Computed values

When the calcium vanadium oxide Ca5VO6 (C2/m) is calculated with MACE-MPA-0 (machine-learned potential) (remark: not the ground state), the volume is 13.5 Å³ per atom.
When HfTi3Pd2 intermetallic (P4mm) is calculated with PET-OMat-S (machine-learned potential), the lowest optical phonon at the zone centre (negative if imaginary) is 83.98 cm⁻¹.
We ran MS1 on the tungsten nitride WN2 (Fd-3m) (+2.4% biaxial strain in the (001) plane) and found that its computed smallest direct gap is 0.648 eV.
We ran DFT-r2SCAN on NiGeO3 (R3c) (remark: not the ground state) and found that its net moment is 0.40 μB per atom.
When HfCuPd3Zn intermetallic (R3m) (on the lattice of HfMn3CuZn) is calculated with HSE03+SOC, the density of states within about 0.2 eV of the Fermi level is 0.409 states/eV per atom.
We ran DFT-PBEsol on the cesium mercury indium fluoride CsHgInF6 (P312) and found that its energy of formation is -2.24 eV per atom.
We ran rVV10 on Ge2Sn2S3Te (Amm2) and found that its energy of formation is -0.34 eV per atom.
We ran DFT-PBEsol on LiTiRhPb intermetallic (F-43m) (at 5 GPa) and found that its static permittivity is 33.5.